Simulation summary

Formula & Functional & Remark & Result \\
\hline
Pd (110) on Ca$_2$SnO$_4$ (101) & r2SCAN+rVV10 & this method failed a lab check: work of separation & work of separation W$_{sep}$ 1.59 J/m^2 \\
V$_3$Sb (110) on Ga$_2$AsP (100) [zincblende (110)] & r2SCAN+rVV10 & this method failed a lab check: work of separation & work of separation W$_{sep}$ 3.88 J/m^2 \\
YMg (110) on rhombohedral Ga$_2$O$_3$ (01$\bar{1}$2) & r2SCAN+rVV10 & this method failed a lab check: work of separation & work of separation W$_{sep}$ 2.67 J/m^2 \\
CdSiAs$_2$ (110) on ZnSnP$_2$ (110) & r2SCAN+rVV10 & - & ideal work of separation 1.68 J/m^2; shortest interatomic distance across the interface 2.28 angstrom; dipole-induced energy shift at the interface -0.14 eV \\
AlGaN$_2$ (100) [wurtzite (11-20)] on TiS$_3$ (001) & r2SCAN+rVV10 & - & work of separation W$_{sep}$ 0.43 J/m^2; shortest interatomic distance across the interface 2.68 angstrom; dipole-induced potential shift at the interface 0.49 eV \\
F-43m AlAs(111)A on P-62m CaAgP(10-10) & r2SCAN+rVV10 & - & work of separation W$_{sep}$ 1.61 J/m^2; shortest interatomic distance across the interface 2.33 angstrom; dipole-induced potential shift at the interface 0.88 eV \\
Ca (111) on Tm$_2$O$_2$S (0001) & r2SCAN+rVV10 & this method failed a lab check: work of separation & work of separation W$_{sep}$ 0.92 J/m^2 \\
NiSi$_2$ (111) (fluorite type) with a Sn (100) overlayer & r2SCAN+rVV10 & - & work of separation W$_{sep}$ 1.34 J/m^2; work of adhesion (limited to the metal's work of cohesion) 1.19 J/m^2; contact angle 0 °; interface distance d$_{int}$ 2.36 angstrom \\
Fd-3m ScNi2(111) on Fm-3m Ba2MgWO6(100) & r2SCAN+rVV10 & this method failed a lab check: work of separation & work of separation W$_{sep}$ 2.70 J/m^2 \\
P63/mmc VP(10-10) on Cmce Ba2PdF6(100) & r2SCAN+rVV10 & this method failed a lab check: work of separation & work of separation W$_{sep}$ 1.11 J/m^2 \\
TaRuSb (110) on Si (110) & r2SCAN+rVV10 & - & work of separation W$_{sep}$ 2.71 J/m^2; shortest interatomic distance across the interface 2.48 angstrom; dipole-induced potential shift at the interface -1.05 eV \\
monoclinic MoTe$_2$ (001) on CaF$_2$ (111) & r2SCAN+rVV10 & this method failed a lab check: work of separation & work of separation W$_{sep}$ 0.26 J/m^2 \\
CoSi (001) (FeSi type) with a Cu (001) overlayer & r2SCAN+rVV10 & - & work of separation W$_{sep}$ 3.19 J/m^2; work of adhesion (limited to the metal's work of cohesion) 3.19 J/m^2; contact angle 55 °; interface distance d$_{int}$ 1.83 angstrom \\
P63/mmc Re(0001) on P21/m HfSe3(001) & r2SCAN+rVV10 & this method failed a lab check: work of separation & work of separation W$_{sep}$ 1.64 J/m^2 \\
Hf-terminated HfB$_2$ (0001) (aluminium diboride type) with a Hf (0001) overlayer & r2SCAN+rVV10 & - & work of separation W$_{sep}$ 4.20 J/m^2; work of adhesion (limited to the metal's work of cohesion) 4.20 J/m^2; contact angle 20 °; interface distance d$_{int}$ 2.72 angstrom \\
TiSi$_2$ (010) [Fddd] on TiSi (001) & r2SCAN+rVV10 & - & work of separation W$_{sep}$ 2.46 J/m^2; shortest interatomic distance across the interface 2.26 angstrom; interfacial contact potential 0.51 eV \\